crystal; case; method; remark; result
bare Ru(0001) slab; "bis(cyclopentadienyl)cobalt adsorbed on a full inhibitor layer of (dimethylamino)trimethylsilane (bound by SiMe3(NMe2) → SiC5H14N* + ½ H2; 1.9 per nm²), 1.57 nm² supercell, gas pressure 10 Pa"; transition-state theory on rev-vdW-DF2//r2SCAN+rVV10; "not checked against measurements; with estimated vibrations"; log10(θ) at adsorption-desorption equilibrium for the intact molecule, 250 °C, reactions ignored -7.9
amorphous HfO2 with 6.7 F per nm²; MoO2Cl2 adsorbed, 1.19 nm² cell, gas at 10 Pa; transition-state theory on r2SCAN+rVV10; "not checked against measurements; includes a rearrangement of the surface; one patch of a glass that a learned potential made; the slab has a lower form"; log10(θ) at adsorption-desorption equilibrium for the intact molecule, 250 °C, reactions ignored -0.5
(101) face of α-cristobalite (SiO2) bearing 4.9 silicon–hydrogen bonds per square nanometer; tetrakis(ethylmethylamido)hafnium adsorbed, 1.63 nm² supercell, gas pressure 10 Pa; transition-state theory on HSE06-D3(BJ)//r2SCAN+rVV10; not checked against measurements; log10(θ) at adsorption-desorption equilibrium for the intact molecule, 250 °C, reactions ignored -7.5
bare W(110) slab; "WOCl4 adsorbed on a full inhibitor layer of butanethiol (bound by BuSH → C4H9S* + ½ H2; 6.1 per nm²), less one molecule per cell,, 1.48 nm² supercell, gas pressure 10 Pa"; transition-state theory on rev-vdW-DF2//r2SCAN+rVV10; "not checked against measurements; it binds more strongly between the inhibitors; the adsorbed precursor is ionized, so this holds only at about one per cell; the reference layer relaxed to a lower form; with estimated vibrations"; log10(θ) at adsorption-desorption equilibrium for the intact molecule, 400 °C, reactions ignored -2.8
Si(100)-(2×1), with one OH and one H on each dimer, and every OH on the same side of the row; tetrakis(ethylmethylamido)hafnium adsorbed, 1.18 nm² cell, gas at 10 Pa; transition-state theory on HSE06-D3(BJ)//r2SCAN+rVV10; "not checked against measurements; crowded by its periodic images"; log10(θ) at adsorption-desorption equilibrium for the intact molecule, 250 °C, reactions ignored -6.4
bare TiN(100) surface; "(ethylcyclopentadienyl)(pyrrolyl)ruthenium adsorbed on a full inhibitor layer of bis(dimethylamino)dimethylsilane (bound by SiMe2(NMe2)2 → SiC4H12N* + C2H6N*; 1.1 per nm²), 1.78 nm² supercell, gas pressure 10 Pa"; transition-state theory on r2SCAN+rVV10; "not checked against measurements; its electronic state is in doubt; with estimated vibrations"; log10(θ) at adsorption-desorption equilibrium for the intact molecule, 250 °C, reactions ignored -8.1
bare Cu(111) slab; "SiH3(NSi2H6) adsorbed on a full inhibitor layer of aniline (bound by aniline → C6H6N* + ½ H2; 5.4 per nm²), less one molecule per cell,, 1.48 nm² supercell, gas pressure 10 Pa"; transition-state theory on r2SCAN+rVV10; "not checked against measurements; with estimated vibrations"; log10(θ) at adsorption-desorption equilibrium for the intact molecule, 250 °C, reactions ignored -9.7
amorphous Si3N4 surface with 4.3 NH2 nm⁻² and 4.3 NH nm⁻²; "tetrakis(dimethylamido)hafnium adsorbed on a full inhibitor layer of pinacolborane (bound by HBpin + H* → BC6H12O2* + H2; 1.7 per nm²), less one molecule per cell,, 1.16 nm² supercell, gas pressure 10 Pa"; transition-state theory on HSE06-D3(BJ)//r2SCAN+rVV10; "not checked against measurements; crowded by its periodic images; one patch of a glass that a learned potential made; the slab has a lower form; with estimated vibrations"; log10(θ) at adsorption-desorption equilibrium for the intact molecule, 250 °C, reactions ignored -8.6